Formula, Symmetry, experimental value, Theory, Remark, Result
SrYCuSe₃, Cmcm, -, r2SCAN, -, maximum eigenvalue of the hole effective-mass tensor 1.89 mₑ; splitting between the top two valence bands at the VBM 0.03 eV; closest approach in energy of the next band to the lowest conduction band in the vicinity of the CBM 0.37 eV; smallest energy separation to the next band among states near the valence band maximum 0.00 eV; magnitude of the exchange splitting of the conduction band edge 0.00 eV; depth of the highest opposite-spin valence state below the valence band maximum 0.00 eV
HfSBr₂, Immm, -, r2SCAN+rVV10, or more, maximum eigenvalue of the hole effective-mass tensor 50 mₑ
BiRhTe, P2₁3, -, r2SCAN, -, "maximum eigenvalue of the hole effective-mass tensor 0.29 mₑ; splitting between the top two valence bands at the VBM 0.71 eV; closest approach in energy of the next band to the lowest conduction band in the vicinity of the CBM 0.00 eV; smallest energy separation to the next band among states near the valence band maximum 0.43 eV; N_v*K* (electrons, r2SCAN) 3.7"
hexagonal antiperovskite Ba₃SbN, -, -, r2SCAN+rVV10, -, maximum eigenvalue of the hole effective-mass tensor 0.51 mₑ; splitting between the top two valence bands at the VBM 0.22 eV; closest approach in energy of the next band to the lowest conduction band in the vicinity of the CBM 0.00 eV; smallest energy separation to the next band among states near the valence band maximum 0.15 eV; electron DOS effective mass m*_DOS (limited) 0.75 mₑ
ZnIn4SeS4, R3m, -, r2SCAN+rVV10, or more, maximum eigenvalue of the hole effective-mass tensor 50 mₑ
NaGeP, R3m, -, PBE, -, maximum eigenvalue of the hole effective-mass tensor 2.52 mₑ; hole density-of-states effective mass 3.49 mₑ; splitting between the top two valence bands at the VBM 1.60 eV; smallest energy separation to the next band among states near the valence band maximum 0.54 eV; valence-band complexity factor 21.5
HfSb₂S₅, C2/m, -, r2SCAN+rVV10, -, maximum eigenvalue of the hole effective-mass tensor 3.26 mₑ; splitting between the top two valence bands at the VBM 0.22 eV; closest approach in energy of the next band to the lowest conduction band in the vicinity of the CBM 0.04 eV; smallest energy separation to the next band among states near the valence band maximum 0.05 eV; average in-plane hole effective mass 0.96 mₑ
gold(I) bromide, Cmme, -, r2SCAN, -, maximum eigenvalue of the hole effective-mass tensor 0.93 mₑ; splitting between the top two valence bands at the VBM 1.14 eV; closest approach in energy of the next band to the lowest conduction band in the vicinity of the CBM 1.40 eV; smallest energy separation to the next band among states near the valence band maximum 1.04 eV; r²SCAN mean in-plane hole mass 0.46 mₑ
bismuth orthoborate, R3̄c, -, r2SCAN, -, maximum eigenvalue of the hole effective-mass tensor 1.02 mₑ; splitting between the top two valence bands at the VBM 2.03 eV; closest approach in energy of the next band to the lowest conduction band in the vicinity of the CBM 0.63 eV; smallest energy separation to the next band among states near the valence band maximum 1.93 eV
thallium perrhenate, I4₁/a, -, r2SCAN+rVV10, -, maximum eigenvalue of the hole effective-mass tensor 2.39 mₑ; splitting between the top two valence bands at the VBM 0.79 eV; closest approach in energy of the next band to the lowest conduction band in the vicinity of the CBM 0.39 eV; smallest energy separation to the next band among states near the valence band maximum 0.35 eV; magnitude of the exchange splitting of the conduction band edge 0.00 eV; depth of the highest opposite-spin valence state below the valence band maximum 0.00 eV
RbLiHfSe₃, Cmcm, -, r2SCAN+rVV10, -, maximum eigenvalue of the hole effective-mass tensor 3.99 mₑ; splitting between the top two valence bands at the VBM 0.18 eV; closest approach in energy of the next band to the lowest conduction band in the vicinity of the CBM 0.06 eV; smallest energy separation to the next band among states near the valence band maximum 0.11 eV; magnitude of the exchange splitting of the conduction band edge 0.00 eV; depth of the highest opposite-spin valence state below the valence band maximum 0.00 eV
Tl₂PtAs₂S₆, P3̄, -, r2SCAN, -, maximum eigenvalue of the hole effective-mass tensor 1.94 mₑ; splitting between the top two valence bands at the VBM 0.43 eV; closest approach in energy of the next band to the lowest conduction band in the vicinity of the CBM 0.55 eV; smallest energy separation to the next band among states near the valence band maximum 0.39 eV; electron effective mass averaged in the layer plane from r2SCAN 0.66 mₑ
TlIn₃I₄, Pm, -, r2SCAN, -, maximum eigenvalue of the hole effective-mass tensor 0.82 mₑ; hole density-of-states effective mass 0.88 mₑ; splitting between the top two valence bands at the VBM 0.67 eV; smallest energy separation to the next band among states near the valence band maximum 0.35 eV
TlLaSe₂, Fd3̄m, -, r2SCAN+rVV10, -, maximum eigenvalue of the hole effective-mass tensor 0.46 mₑ; splitting between the top two valence bands at the VBM 0.45 eV; closest approach in energy of the next band to the lowest conduction band in the vicinity of the CBM 0.00 eV; smallest energy separation to the next band among states near the valence band maximum 0.41 eV; magnitude of the exchange splitting of the conduction band edge 0.00 eV; depth of the highest opposite-spin valence state below the valence band maximum 0.00 eV
Tl4V2O7, P-3m1, -, r2SCAN+rVV10, -, maximum eigenvalue of the hole effective-mass tensor 1.21 mₑ; splitting between the top two valence bands at the VBM 0.95 eV; closest approach in energy of the next band to the lowest conduction band in the vicinity of the CBM 0.00 eV; smallest energy separation to the next band among states near the valence band maximum 0.86 eV; magnitude of the exchange splitting of the conduction band edge 0.00 eV; depth of the highest opposite-spin valence state below the valence band maximum 0.00 eV
BaPb₃SnS₅, R3m, -, r2SCAN+rVV10, -, maximum eigenvalue of the hole effective-mass tensor 0.38 mₑ; splitting between the top two valence bands at the VBM 1.29 eV; closest approach in energy of the next band to the lowest conduction band in the vicinity of the CBM 0.67 eV; smallest energy separation to the next band among states near the valence band maximum 0.58 eV; maximum electron or hole effective mass over all directions 0.61 mₑ
tin selenide, Pmn2₁, "SnSe (orthorhombic, distorted NaCl, Pnma): hole mass 0.15 m_e", r2SCAN, -, maximum eigenvalue of the hole effective-mass tensor 0.79 mₑ; splitting between the top two valence bands at the VBM 0.47 eV; closest approach in energy of the next band to the lowest conduction band in the vicinity of the CBM 0.40 eV; smallest energy separation to the next band among states near the valence band maximum 0.22 eV; mean effective mass m* of the heavier charge carrier 0.31 mₑ
RbAu, Pm-3m, -, r2SCAN+rVV10, -, maximum eigenvalue of the hole effective-mass tensor 0.17 mₑ; splitting between the top two valence bands at the VBM 2.54 eV; closest approach in energy of the next band to the lowest conduction band in the vicinity of the CBM 4.40 eV; smallest energy separation to the next band among states near the valence band maximum 2.44 eV
YCrS₃, Pnma, -, r2SCAN, -, maximum eigenvalue of the hole effective-mass tensor 2.26 mₑ; splitting between the top two valence bands at the VBM 0.31 eV; closest approach in energy of the next band to the lowest conduction band in the vicinity of the CBM 0.37 eV; smallest energy separation to the next band among states near the valence band maximum 0.04 eV; magnitude of the exchange splitting of the conduction band edge 0.00 eV; depth of the highest opposite-spin valence state below the valence band maximum 0.00 eV
LuAlGeO5, Pbam, -, r2SCAN, -, maximum eigenvalue of the hole effective-mass tensor 31.41 mₑ; splitting between the top two valence bands at the VBM 0.08 eV; closest approach in energy of the next band to the lowest conduction band in the vicinity of the CBM 0.89 eV; smallest energy separation to the next band among states near the valence band maximum 0.00 eV; magnitude of the exchange splitting of the conduction band edge 0.00 eV; depth of the highest opposite-spin valence state below the valence band maximum 0.00 eV
Be2SiS4, I-4, -, r2SCAN, -, maximum eigenvalue of the hole effective-mass tensor 2.10 mₑ; splitting between the top two valence bands at the VBM 0.78 eV; closest approach in energy of the next band to the lowest conduction band in the vicinity of the CBM 0.95 eV; smallest energy separation to the next band among states near the valence band maximum 0.00 eV
chromium(II) sulfide, P4₂/mmc, -, r2SCAN, -, maximum eigenvalue of the hole effective-mass tensor 8.26 mₑ; splitting between the top two valence bands at the VBM 0.15 eV; closest approach in energy of the next band to the lowest conduction band in the vicinity of the CBM 0.00 eV; smallest energy separation to the next band among states near the valence band maximum 0.00 eV
alpha-GeSe, Pnma, -, r2SCAN+rVV10, -, maximum eigenvalue of the hole effective-mass tensor 1.58 mₑ; splitting between the top two valence bands at the VBM 0.94 eV; closest approach in energy of the next band to the lowest conduction band in the vicinity of the CBM 1.28 eV; smallest energy separation to the next band among states near the valence band maximum 0.36 eV; magnitude of the exchange splitting of the conduction band edge 0.00 eV; depth of the highest opposite-spin valence state below the valence band maximum 0.00 eV
MgZn(OH)₄, P2/m, -, r2SCAN+rVV10, -, maximum eigenvalue of the hole effective-mass tensor 4.28 mₑ; splitting between the top two valence bands at the VBM 1.01 eV; closest approach in energy of the next band to the lowest conduction band in the vicinity of the CBM 3.99 eV; smallest energy separation to the next band among states near the valence band maximum 0.43 eV; average in-plane hole effective mass 1.17 mₑ
MgAl₂Te₄, R3̄m, -, r2SCAN, or more, maximum eigenvalue of the hole effective-mass tensor 50 mₑ
AgInTeS, I2₁2₁2₁, -, r2SCAN+rVV10, -, maximum eigenvalue of the hole effective-mass tensor 1.06 mₑ; splitting between the top two valence bands at the VBM 0.00 eV; closest approach in energy of the next band to the lowest conduction band in the vicinity of the CBM 1.88 eV; smallest energy separation to the next band among states near the valence band maximum 0.00 eV; N_v*K* (electrons) 0.9
Zn₄P₂Se, P4₂/nmc, -, r2SCAN, -, maximum eigenvalue of the hole effective-mass tensor 0.88 mₑ; splitting between the top two valence bands at the VBM 0.00 eV; closest approach in energy of the next band to the lowest conduction band in the vicinity of the CBM 0.00 eV; smallest energy separation to the next band among states near the valence band maximum 0.00 eV; mean effective mass m* of the heavier charge carrier 0.61 mₑ
PbCdI4, C2/m, -, r2SCAN+rVV10, -, maximum eigenvalue of the hole effective-mass tensor 1.40 mₑ; splitting between the top two valence bands at the VBM 0.65 eV; closest approach in energy of the next band to the lowest conduction band in the vicinity of the CBM 0.62 eV; smallest energy separation to the next band among states near the valence band maximum 0.51 eV; electron mass m_n* along the lightest direction parallel to the layers 0.33 mₑ; in-plane electron effective mass anisotropy ratio (max/min) 1.5
CsHg₂I₅, I4/mcm, -, r2SCAN+rVV10, -, maximum eigenvalue of the hole effective-mass tensor 7.42 mₑ; splitting between the top two valence bands at the VBM 0.00 eV; closest approach in energy of the next band to the lowest conduction band in the vicinity of the CBM 0.81 eV; smallest energy separation to the next band among states near the valence band maximum 0.00 eV
CsCl-type cesium iodide, Pm3̄m, -, r2SCAN+rVV10, -, "maximum eigenvalue of the hole effective-mass tensor 1.16 mₑ; splitting between the top two valence bands at the VBM 0.89 eV; closest approach in energy of the next band to the lowest conduction band in the vicinity of the CBM 0.00 eV; smallest energy separation to the next band among states near the valence band maximum 0.00 eV; mean effective mass m* of the heavier charge carrier 1.16 mₑ; mean effective mass ratio max(m_e*, m_h*)/min(m_e*, m_h*) 2.09"
Pb₄OSe₃, Pmmn, -, r2SCAN+rVV10, -, maximum eigenvalue of the hole effective-mass tensor 1.76 mₑ; splitting between the top two valence bands at the VBM 0.06 eV; closest approach in energy of the next band to the lowest conduction band in the vicinity of the CBM 0.00 eV; smallest energy separation to the next band among states near the valence band maximum 0.00 eV; average in-plane m_e* 0.16 mₑ
AgCdScI₆, P312, -, r2SCAN+rVV10, -, "maximum eigenvalue of the hole effective-mass tensor 0.97 mₑ; splitting between the top two valence bands at the VBM 0.00 eV; closest approach in energy of the next band to the lowest conduction band in the vicinity of the CBM 0.61 eV; smallest energy separation to the next band among states near the valence band maximum 0.00 eV; maximum electron or hole effective mass over all directions 0.97 mₑ; max(m*_DOS,e, m*_DOS,h) 2.81 mₑ"